Simulation summary

PBEsol gives Si(N) (site 2 of 3) in monoclinic B4N3P (space group No. 8) (1 in 12) (remark: doubtful: it includes the strain energy of another functional's geometry) a substitution energy of 4.83 eV.